Computed values

[DFT-PBE] CrNiAs (space group P-62m): density = 7.63 g/cm³, energy above competing phases = 13 meV/atom, cohesive energy = 4.15 eV/atom, states at Fermi level = 0.44 per eV per atom
[DFT-r2SCAN] TlHgCl3 (space group Pnma): density = 5.95 g/cm³, energy above competing phases = -14 meV/atom, cohesive energy = 2.27 eV/atom
[r2SCAN+rVV10] tetragonal copper manganese arsenide (space group P4/nmm): density = 7.22 g/cm³, energy above competing phases = 55 meV/atom, cohesive energy = 3.80 eV/atom, states at Fermi level = 0.15 per eV per atom
[DFT-HSE06] KSrNbTcO₆ (space group F-43m): density = 5.50 g/cm³
[DFT-PBE] Rb2ZrF6 (space group P-3m1): density = 3.72 g/cm³, energy above competing phases = -14 meV/atom, cohesive energy = 5.04 eV/atom
[rev-vdW-DF2] S₃O₄Cl₄ (space group P1): density = 1.93 g/cm³
[DFT-PBE] Na₃BiO₄ (sodium bismuth oxide) (space group C2/c): density = 5.23 g/cm³, energy above competing phases = 9 meV/atom, cohesive energy = 3.64 eV/atom
[r2SCAN+U] elpasolite Rb₂NaCoF₆: density = 4.11 g/cm³, energy above competing phases = -51 meV/atom
[DFT-PBE] BaCoAs (barium cobalt arsenide) (space group P6₃/mmc): density = 6.19 g/cm³, energy above competing phases = 231 meV/atom, cohesive energy = 3.80 eV/atom, states at Fermi level = 0.95 per eV per atom
[DFT-r2SCAN] MnTe (manganese(II) telluride) (space group P-3m1): density = 4.80 g/cm³, energy above competing phases = 19 meV/atom, cohesive energy = 3.34 eV/atom [measured: MnTe (P63/mmc): cohesive energy 585 kJ/mol (heats of formation); MnTe (hexagonal, P63/mmc): density 6 g/cm³ (298 K)]
[DFT-r2SCAN] BaAgTiRuO₆ (space group P4mm): density = 6.54 g/cm³, energy above competing phases = 83 meV/atom, cohesive energy = 5.34 eV/atom
[DFT-PBE] La-Ni compound LaNi₃ (space group R-3m): density = 8.46 g/cm³, energy above competing phases = 2 meV/atom, cohesive energy = 4.94 eV/atom, states at Fermi level = 1.00 per eV per atom